First-principles data

DD-r²SCAN gives Zn on In's site next to a vacancy of In in bixbyite In2O3 (space group Ia-3) (on the In site with 6 O neighbours at a mean 2.18 Å and the In site with 6 O neighbours at a mean 2.19 Å, net spin 0 μB at charge -2 and 1 μB at charge -3, in a metastable form at charge -2) (remark: one charge is never the lowest (negative U); a lower electronic state was found; the pair isn't bound at some charges; one vibration describes it poorly; such values missed their lab check) a dimensionless Huang–Rhys coupling constant S for the defect relaxing in charge state -2 from its charge -3 geometry of 46, an effective phonon energy at charge -2, -2/-3 configuration coordinate of 59 meV and an effective phonon energy at charge -3, -2/-3 configuration coordinate of 33 meV.

HISS predicts that a complex of B on the Ga site and an As vacancy in gallium arsenide (net spin 1 μB at charge 0 and 0 μB at charge -1, in a metastable form at charge 0) (remark: the same atoms are lower as another defect; a lower electronic state was found; the pair isn't bound at some charges; one vibration describes it poorly; such values missed their lab check) has a dimensionless Huang–Rhys coupling constant S for the defect relaxing in charge state 0 from its charge -1 geometry of 52, an effective phonon energy at charge 0, 0/-1 configuration coordinate of 10 meV, a dimensionless Huang–Rhys coupling constant S for the defect relaxing in charge state -1 from its charge 0 geometry of 39, an effective phonon energy at charge -1, 0/-1 configuration coordinate of 14 meV and an emission bandwidth at 0 K for hole capture by a center of charge -1 of 0.13 eV.

HISS gives a complex of F on the N site and a H interstitial defect in gallium nitride (net spin 0 μB at charge +3 and 1 μB at charge +2) (remark: one charge is never the lowest (negative U); the pair isn't bound at some charges; one vibration describes it poorly; from an extrapolated curve; such values missed their lab check) a dimensionless Huang–Rhys coupling constant S for the defect relaxing in charge state +2 from its charge +3 geometry of 29.

HISS gives a complex of C on the O site and Si on the Hf site in monoclinic hafnium oxide (on the O site with 4 Hf neighbours at a mean 2.20 Å, net spin 0 μB at charge 0 and 1 μB at charge -1) (remark: it has rearranged away from the named sites; one charge is never the lowest (negative U); a lower electronic state was found; one vibration describes it poorly; from an extrapolated curve; such values missed their lab check) a dimensionless Huang–Rhys coupling constant S for the defect relaxing in charge state -1 from its charge 0 geometry of 81.

DFT-HSE06 gives Sb on the Zn site in zinc telluride (net spin 1 μB at charge 0 and 0 μB at charge -1) (remark: one vibration describes it poorly; such values missed their lab check) a dimensionless Huang–Rhys coupling constant S for the defect relaxing in charge state 0 from its charge -1 geometry of 55, an effective phonon energy at charge 0, 0/-1 configuration coordinate of 13 meV, a dimensionless Huang–Rhys coupling constant S for the defect relaxing in charge state -1 from its charge 0 geometry of 34, an effective phonon energy at charge -1, 0/-1 configuration coordinate of 12 meV, a free-to-bound emission linewidth at 0 K (electron capture in charge state 0) of 0.08 eV and an emission bandwidth at 0 K for hole capture by a center of charge -1 of 0.11 eV.

DFT-r2SCAN predicts that Cl on O's site in monoclinic ZrO2 (space group P21/c) (on the O site with 3 Zr neighbours at a mean 2.09 Å, net spin 0 μB at charge +3 and 1 μB at charge +2, in a metastable form at charge +2) (remark: it has rearranged away from the named sites; the same atoms are lower as another defect; one charge is never the lowest (negative U); one vibration describes it poorly; one charge would lose its carrier to a band; from an extrapolated curve; such values missed their lab check) has a dimensionless Huang–Rhys coupling constant S for the defect relaxing in charge state +3 from its charge +2 geometry of 50.